DFT results

IrBiS in Pca2$_{1}$, orthorhombic / DFT-r2SCAN / atomic volume: 19.8 Å3/atom